Simulation summary

r2SCAN+rVV10 with HSE06 band edges run on CaCdSn2Se4 (P2/m), indium-for-cadmium substitution, in the growth that favours it most finished: defect formation energy at mid-gap = 0.14 eV
r2SCAN with HSE06 band edges run on CuScS2 (P3m1), interstitial Cu, in the growth that favours it most finished: defect formation energy at mid-gap = 0.57 eV
r2SCAN+rVV10 with HSE06 band edges run on monoclinic As2Te3, germanium-for-arsenic substitution, site 4i at 0.29 0 0.86, in the growth that favours it most (remark: further charges may be stable) finished: defect formation energy at mid-gap = 0.19 eV
r2SCAN with HSE06 band edges run on Cu2CdGeTe2S2 (C2), magnesium-for-copper substitution, in the growth that favours it most finished: defect formation energy at mid-gap = 0.82 eV
r2SCAN with HSE06 band edges run on Ag6Mo10O33 (P-1), neodymium-for-silver substitution, site 2i at 0.16 0.48 0.21, in equilibrium with the phases into which the crystal would decompose (remark: further charges may be stable) finished: defect formation energy at mid-gap = 0.33 eV
r2SCAN with HSE06 band edges run on Li2CaGeO4 (I-42m), Ca vacancy, in the growth that favours it most finished: defect formation energy at mid-gap = 1.05 eV
r2SCAN+rVV10 with HSE06 band edges run on ScInSe2 (R3m), indium-on-selenium antisite, site 3a at 0 0 0.6, in the growth that favours it most (remark: further charges may be stable) finished: defect formation energy at mid-gap = 1.82 eV
r2SCAN+rVV10 with HSE06 band edges run on MgZnSe2 (Pmn21), Mg vacancy, in the growth that favours it most finished: defect formation energy at mid-gap = 1.54 eV
r2SCAN with HSE06 band edges run on Y5ScN6 (C2/m), scandium self-interstitial, in the growth that favours it most (remark: further charges may be stable) finished: defect formation energy at mid-gap = 2.10 eV
r2SCAN with HSE06 band edges run on Y2S3 (Pnma), fluorine-for-sulfur substitution, site 4c at 0.27 0.25 0.19, in the growth that favours it most finished: defect formation energy at mid-gap = -0.43 eV
r2SCAN with HSE06 band edges run on LaGaOS2 (Pbcm), silicon-for-gallium substitution, in the growth that favours it most (remark: further charges may be stable) finished: defect formation energy at mid-gap = 1.75 eV
r2SCAN+rVV10 with HSE06 band edges run on MgCdZn2Se4 (I-42m), aluminum-for-magnesium substitution, in the growth that favours it most finished: defect formation energy at mid-gap = -0.44 eV